Simulation summary

optB88-vdW gives Ba2CdH6 in Fm-3m, no. 225 (remark: without LO-TO splitting) a highest zone-center phonon of 1213 cm⁻¹.
DFT-r2SCAN gives ZrCu2Cd in Fm-3m, no. 225 (remark: without LO-TO splitting) a highest zone-center phonon of 202 cm⁻¹.
r2SCAN+D3(BJ)-ATM gives Cs2OsO2Cl4 in C2/m, no. 12 (remark: without LO-TO splitting) a highest zone-center phonon of 946 cm⁻¹.
DFT-r2SCAN predicts that WRuAl2 in Cmcm, no. 63 (remark: without LO-TO splitting) has a highest zone-center phonon of 388 cm⁻¹.
DFT-r2SCAN gives BeZn4Se3Te2 in Imm2, no. 44 (remark: without LO-TO splitting) a highest zone-center phonon of 481 cm⁻¹.
PET-OMAD-S (machine-learned potential) predicts that TaNb in Fd-3m (remark: without LO-TO splitting) has a highest zone-center phonon of 194 cm⁻¹.
r2SCAN+D3(BJ) gives 3R-TaSe2 (under 2 GPa) (remark: without LO-TO splitting) a highest zone-center phonon of 258 cm⁻¹.
DFT-r2SCAN gives Mn2SnS4 in Cmmm, no. 65 (+2.25% shear deformation between [010] and [100]) (remark: without LO-TO splitting) a highest zone-center phonon of 307 cm⁻¹.
SevenNet-l3i5 (machine-learned potential) gives Zr2Ni2Sn in Cmmm (remark: without LO-TO splitting) a highest zone-center phonon of 227 cm⁻¹.
DFT-PBEsol gives KTaO3 in Pm-3m (+2.4% shear strain between [001] and [110]) (remark: without LO-TO splitting) a highest zone-center phonon of 539 cm⁻¹. In the lab, unstrained KTaO3 (cubic perovskite, Pm-3m) shows a highest zone-centre phonon of 838 cm⁻¹ (295 K, infrared reflectance).
DFT-PBEsol predicts that PbSnSe2 in P4/mmm, no. 123 (biaxially strained by +1.6% in the (001) plane, cell otherwise fixed) (remark: without LO-TO splitting) has a highest zone-center phonon of 101 cm⁻¹.
DFT-PBEsol gives half-Heusler ScPdBi (remark: without LO-TO splitting) a highest zone-center phonon of 197 cm⁻¹.
PET-MAD-S 1.6 (machine-learned potential) predicts that AlB2-type YSi2 (-0.8% [0001] uniaxial strain) (remark: without LO-TO splitting) has a highest zone-center phonon of 396 cm⁻¹.
DFT-PBEsol predicts that ordered Sn0.25Si0.375Ge0.375 in Pm, no. 6 (-1% [001] uniaxial strain) (remark: without LO-TO splitting) has a highest zone-center phonon of 387 cm⁻¹.
rVV10 gives Zr3S5Te in P3m1, no. 156 (remark: without LO-TO splitting) a highest zone-center phonon of 323 cm⁻¹.
PET-MAD-S 1.6+D3(BJ) (machine-learned potential) gives FrRbAg2Te2 in P-3m1, no. 164 (under 1.5 GPa) (remark: without LO-TO splitting) a highest zone-center phonon of 144 cm⁻¹.
DFT-HSE06 predicts that Ti4RhPd in P4/mmm, no. 123 (biaxially strained by -3% in the (001) plane, cell otherwise fixed) (remark: without LO-TO splitting) has a highest zone-center phonon of 370 cm⁻¹.
DFT (LDA) gives ordered K0.5Na0.5MgAs in P4mm, no. 99 (remark: without LO-TO splitting) a highest zone-center phonon of 307 cm⁻¹.
DFT-HSE06 gives BaPtZn in P63/mmc, no. 194 (+2% [11-20] uniaxial strain) (remark: without LO-TO splitting) a highest zone-center phonon of 159 cm⁻¹.
SevenNet-0+D3(BJ) (machine-learned potential) gives Y2SiMoO8 in I-4, no. 82 (remark: without LO-TO splitting) a highest zone-center phonon of 877 cm⁻¹.
r2SCAN+D3(BJ) gives HfSeTe in P3m1, no. 156 ((0001) plane strained biaxially by +1%) (remark: without LO-TO splitting) a highest zone-center phonon of 200 cm⁻¹.
DFT-r2SCAN gives In2N in P63mc, no. 186 (keeping the Sc2N lattice) (remark: without LO-TO splitting) a highest zone-center phonon of 334 cm⁻¹.
DFT-HSE06 gives LiCu3TiTe4 in P-43m, no. 215 ((111) plane strained biaxially by +4.5%) (remark: without LO-TO splitting) a highest zone-center phonon of 294 cm⁻¹.
DFT-PBEsol gives ZnInGaZrN4 in Pm, no. 6 (remark: without LO-TO splitting) a highest zone-center phonon of 696 cm⁻¹.